Rb<sub>2</sub>NbF<sub>4</sub> in Fmmm was studied in r²SCAN, where its theoretical band gap equals 0.00 eV. RuCo<sub>2</sub>Ag in P3m1 (3 GPa) was studied in OFR2, where its theoretical band gap equals 0.00 eV. CuAg<sub>2</sub>VTe<sub>4</sub> in P-42m was studied in AM05 (remark: doubtful: the cell and its end members may not have kept one structure), where its energy of mixing from Cu3VTe4 and Ag3VTe4 in the P-43m structure equals -5.017 meV/atom. Within CHGNet 0.3.0 (machine-learned potential), zircon-type YVO<sub>4</sub> ((001) in-plane biaxial strain of -4.5%, no out-of-plane cell relaxation) is found to have an energy relative to the unstrained cell of 52.80 meV/atom and a mean in-plane stress, positive in tension of -16.00 GPa. MgCd2HgSSe3 in Pm was studied in HSE06, where its highest zone-centre vibration of the computed cell equals 310.3 cm⁻¹ and its energy of mixing from Cd3HgSSe3 and Mg3HgSSe3 in the Amm2 structure equals 0.904 meV/atom. Within PET-OMat-S (machine-learned potential), NbCuCo4 in F-43m (remark: without LO-TO splitting) is found to have a top optical phonon of 386 cm⁻¹. YCu<sub>3</sub>B<sub>2</sub> in P6/mmm was studied in AM05, where its theoretical band gap equals 0.00 eV. Within GGA-PBEsol, Li<sub>2</sub>ThSnSe<sub>4</sub> in P2/m ((001) biaxial strain, ε = -1%) (remark: without LO-TO splitting) is found to have a top optical phonon of 248 cm⁻¹. Within HISS, Cs<sub>2</sub>KInBr<sub>4</sub> in P2/m (4.5 GPa) is found to have a theoretical band gap of 3.70 eV. ordered In<sub>0.75</sub>Al<sub>0.25</sub>As in P3m1 was studied in PET-OMAD-S (machine-learned potential) (remark: without LO-TO splitting), where its top optical phonon equals 339 cm⁻¹. Within N12, ZrHfZn in I4mm is found to have an elastic constant C13 of 97.83 GPa, an elastic constant C33 of 128.0 GPa, an elastic constant C44 of 82.73 GPa, a Poisson's ratio (Hill average) of 0.316, a longitudinal speed of sound in a polycrystal of 4.218 km/s and a transverse speed of sound in a polycrystal of 2.188 km/s. KLa2NbO6 in C2/m (+1.5% biaxial strain in the (010) plane) was studied in HSE06, where its lattice constant a equals 12.94 Å, its lattice constant b equals 5.741 Å, its lattice constant c equals 9.037 Å, its density equals 5.211 g/cm³, its mean distance to the nearest neighbour equals 2.131 Å and its shortest distance from La to its first shell of neighbours equals 2.348 Å. Within r2SCAN50, In<sub>4</sub>Ga<sub>2</sub>P<sub>3</sub>As<sub>3</sub> in P3m1 (1 GPa) is found to have a theoretical band gap of 3.11 eV. KNaCdSe<sub>2</sub> in I-4m2 was studied in PET-OMAD-S (machine-learned potential), where its elastic constant C44 equals 0.70 GPa and its Poisson's ratio (Hill average) equals 0.375. Ba2CaPbTe4 in P2/m was studied in r²SCAN, where its lattice constant a equals 8.272 Å, its lattice constant b equals 4.782 Å, its lattice constant c equals 8.305 Å, its density equals 5.532 g/cm³, its mean distance to the nearest neighbour equals 3.326 Å and its β of the conventional cell equals 109.4 °. As measured, MoGe2 (phase not stated) has a band gap of 0 eV (metallic, no gap). MoGe<sub>2</sub> in P6<sub>2</sub>22 was studied in r2SCAN+SOC, where its theoretical band gap equals 0.00 eV. Within TM, La<sub>2</sub>Co<sub>2</sub>AlSi in P4mm is found to have an energy of formation of -0.52 eV per atom. Within GGA-PBEsol, AuAgCu<sub>2</sub> in I4/mmm is found to have a bulk modulus of 155 GPa. Within r2SCAN+rVV10, ordered SnSe<sub>1.5</sub>Te<sub>0.5</sub> in P3m1 is found to have a theoretical band gap of 0.00 eV. Within PET-OMat-S (machine-learned potential), AuBiS<sub>2</sub> in R-3m ((0001) biaxial strain, ε = +0.75%) is found to have a lowest optical phonon at the zone centre (negative if imaginary) of 39.32 cm⁻¹. Within HSE06, SrYAuS<sub>3</sub> in Cmcm is found to have a volume of 22.8 Å³ per atom. CsPbIrH<sub>6</sub> in P3m1 was studied in LDA, where its volume equals 14.2 Å³ per atom. Within r²SCAN, LaCo2Si2 in Fmmm is found to have a density of states within about 0.4 eV of the Fermi level of 0.670 states/eV per atom and a highest zone-centre vibration of the computed cell of 384.7 cm⁻¹. ordered Al<sub>0.5</sub>In<sub>1.5</sub>SnS in C2 was studied in GGA-PBEsol, where its volume equals 28.9 Å³ per atom.